DFT results

We ran r2SCAN+U on Cu₃ZnW₄O₁₆ (P1) and found that its E_above_hull is 3 meV per atom and its mass density is 7.79 g/cm³.
We ran r2SCAN+rVV10 on C7H8S (P21/c) and found that its E_above_hull is 123 meV per atom, its energy of cohesion is 4.77 eV atom⁻¹ and its mass density is 1.36 g/cm³.